Simulation summary

crystal	symmetry	case	theory	remark	result
Ga6PSb5	Pm	neutral Ga vacancy (site 2 of 6), 24-atom cell	DFT-PBEsol	-	DOS within ~0.4 eV of EF 0.340 states/eV per atom
monoclinic Cd3SnPb2As3Sb3	Cm	-	DFT-HSE06	-	ΔEf -0.05 eV per atom
orthorhombic Cd2HgSeTe2(010) slab	Cmc21	7.8 Å film	PBEsol+D3	doubtful: it includes the strain energy of another functional's geometry	surface formation energy 0.35 J/m2
TaMo6	R-3m	-	vdW-DF2	doubtful: it includes the strain energy of another functional's geometry	ΔEf -0.01 eV per atom